Computed values

formula, symmetry, theory, remark, result
LiSc2Te4, Fd-3m, r²SCAN+rVV10, -, density 4.80 g/cm³; energy above competing phases 92 meV/atom; cohesive energy 4.07 eV/atom; states at Fermi level 0.40 per eV per atom
Cu6Se3S, Cmm2, r2SCAN, -, density 6.43 g/cm³; energy above competing phases 3 meV/atom; cohesive energy 3.60 eV/atom; states at Fermi level 0.77 per eV per atom
S5Tm2Zr, Pnma, HSE06, 4f levels left out, theoretical least direct gap 2.08 eV; theoretical band gap with spin-orbit coupling 2.05 eV
BiNaSe2, P41212, r2SCAN, -, volume 27.3 Å³ per atom
Li3CuF6, R-3, r²SCAN+U, -, shear modulus 27 GPa; Young's modulus 71 GPa
LaCoSi3, C2/m, r2SCAN, -, shear modulus 63 GPa; Young's modulus 159 GPa
Ga2SSe, P63mc, HSEsol, -, formation energy -0.71 eV per atom
Hf5Ti11O32, I-4m2, r²SCAN+rVV10, -, mean surface energy of the equilibrium shape 1.02 J/m²; share of the equilibrium shape on its main form of face 73 %; flatness of the equilibrium shape 1; elongation of the equilibrium shape 1.35; sphericity of the equilibrium shape 0.90; formation energy of a 5 nm particle -3.385 eV per atom
C2MoN2WZr4, Pmma, r2SCAN, -, formation energy -1.21 eV per atom
CsZr4In2Ga2, Cmmm, r2SCAN, -, density 6.24 g/cm³; cohesive energy 4.16 eV/atom; states at Fermi level 0.548 per eV per atom
HfN2Ra, Pbca, r2SCAN, -, magnetic moment 0.00 μB per atom
VPtAl, F-43m, r2SCAN, -, volume 16.7 Å³ per atom
V5O6, C2/c, HSE06, -, formation energy -2.61 eV per atom
GaSnY2, P21/m, r2SCAN, -, theoretical band gap 0.00 eV
CsTi9AlSn2Bi4, P-6m2, r²SCAN+rVV10, -, shear modulus 20 GPa; Young's modulus 51 GPa
AlCa2FO4Sr, I4/mcm, r2SCAN, -, density 4.07 g/cm³; energy above competing phases 5 meV/atom; cohesive energy 5.85 eV/atom
(1 1 3) Pd7Se2 surface, P21/c, r2SCAN, -, work function 4.99 eV
(10-10) BNTi2 surface, P63mc, r2SCAN, -, work function 3.57 eV
η8-Cu5Sn4, -, r2SCAN, -, volume 17.5 Å³ per atom
B2O3-I, -, r2SCAN, -, theoretical least direct gap 7.58 eV
B2Ir5Mg2Ni, P4/mbm, r2SCAN, the magnetic order is undecided, magnetic moment 0.00 μB per atom
LiPt2Sc, Fm-3m, r2SCAN, -, formation energy -1.02 eV per atom
CsAgHfSe2S, P21/m, r²SCAN+rVV10, -, formation energy -1.34 eV per atom
Ca4O6Pt, R-3c, HSE06, -, theoretical least direct gap 4.20 eV